When an In atom (bonded to 5 O at 2.09 to 2.17 Å) in a-InGaZnO (In:Ga:Zn = 2:3:1) (defect-free, melt-quenched sample 8) is calculated with r²SCAN with semicore states (remark: such values missed their lab check, which had only other elements; a learned potential made the glass), the C_Q (e²qQ/h) of ¹¹⁵In is 139 MHz.
When the aqueous half-reaction [SnCl2(H2O)4]²⁺ + 2 e⁻ ⇌ [SnCl2(H2O)] + 3 H2O is calculated with ωB97M-V/SMD//B3LYP-D4 with no outer waters and a literature proton hydration energy (remark: this method missed its lab check; the method's mean absolute error on like measurements is 0.49 V), the standard reduction potential vs. SHE is 0.98 V.
When a Zn atom (bonded to 4 O; to 3 O without the defect; 3.69 Å from the defect) at an O vacancy (charge +2; the missing O was bonded to 3 Zn; nearest metals Zn at 2.1 Å, Zn at 2.7 Å, Zn at 2.7 Å, Ga at 3.2 Å and Zn at 3.3 Å) in amorphous gallium-zinc oxide (1:2 Ga:Zn) is calculated with r²SCAN (remark: not checked against measurements; a learned potential made the glass; includes a lasting rearrangement of the glass; without the cell's charged background, about 0.2 eV higher per unit of positive charge; with the core hole its sign may differ), the Zn 1s XPS binding energy shift (initial-state approximation) referenced to the mean of all Zn sites in the defect-free film is 0.08 eV and the change in the atom's initial-state Zn 1s binding energy on introducing the defect is -0.51 eV.
We ran ωB97M-V//ωB97X-D3(BJ) on the gas-phase oxidative addition Rh(C2H4)2(acac) + N2H4 → Rh(C2H4)2(acac)(NH2)2 (acac: acetylacetonate) (remark: spin-contaminated) and found that its Eckart tunneling correction factor for the highest transition state at 100 °C is 1.3, its Eckart tunneling correction factor for the highest transition state at 200 °C is 1.2, its Eckart tunneling correction factor for the highest transition state at 300 °C is 1.1 and its Eckart tunneling correction factor for the highest transition state at 400 °C is 1.1.
We ran r²SCAN with semicore states on a Ga atom (bonded to 4 O at 1.79 to 1.93 Å) in amorphous In-Ga oxide (In:Ga = 1:2) (defect-free, quenched sample 6) (remark: such values missed their lab check; a learned potential made the glass) and found that its ⁷¹Ga quadrupole coupling C_Q (eQV_zz/h) is 26.6 MHz.
When the recoil ejection of AlCl from the surface of clean Al(111) + 1.2 Cl/nm² (kick along the outward normal to the group fragment of 1 Al and 1 Cl as a whole, which has 6 Al-Al bonds to the surface and whose Al lies 2.18 Å below the highest atom, 0.83 nm² cell at 0 K) is calculated with r²SCAN+rVV10 on r²SCAN geometries (remark: the same calculation in r2SCAN missed its lab check on differences between elements' cohesive energies), the frozen-atom removal energy (to take neutral fragment of 1 Al and 1 Cl far away with every atom frozen) is 2.66 eV.
We ran r²SCAN on interstitial H in Zn4SeS3 (space group P-43m) (an ordered alloy) and found that its nearest-neighbour distance dNN of H (neighbour: S), charge +1 is 1.35 angstrom.
When gaseous Ga((CH3)3CNH)F2 is calculated with ωB97X-D3(BJ), the molecular dipole moment is 3.81 D.